Simulation summary

* TiSTe, freestanding sheet, uniaxial strain of +0.75% in the sheet plane, transverse to the shortest primitive vector: rSCAN computed energy band gap 0.00 eV
* Zr4SSe6Te (space group #156), -0.5% biaxial strain parallel to (0001): PBE+D3(BJ) ε_zz (z normal to the (0001) plane) 0.207 %
* AlB3As4 (space group Imm2): PBE+D3(BJ) mass density 3.921 g/cm3, avg. NN distance r_NN 2.011 Å, unit cell dimension a 3.516 Å, cell parameter along the b axis 13.81 Å, lattice constant c 6.262 Å, average distance from the As site to its first coordination shell 2.013 Å
* fluorite-type Al2Cu, ε_biax = +1% in the (111) plane, all other strains zero: PBEsol avg. NN distance r_NN 2.488 Å, minimum distance from Cu to its nearest neighbors 2.488 Å, distance from Cu to its farthest first-shell neighbor 2.501 Å
* theta-Al2O3: HSE06@PBE computed minimum vertical band gap 6.567 eV; vs observed: Al2O3 (sapphire, R-3c): band gap 8.86 eV (perpendicular orientation)
* Zn3S2Te (space group #156): PET-OMAD-S (machine-learned potential) incompressibility 63 GPa
* Mn2Sb2O5 (space group P-3m1), at 4.5 GPa: optB88-vdW maximum site-projected spin moment 4.489 μB
* Mg4VN4 (space group #215), ε_biax = +2.4% in the (110) plane, all other strains zero: PBEsol DOS within ~0.2 eV of E_F 0.344 states/eV per atom, spin polarisation in the vicinity of the Fermi level 99.75 %, maximum site-projected spin moment 1.012 μB, E_strained − E_unstrained 12.80 meV per atom, average in-plane stress (tensile positive) 6.833 GPa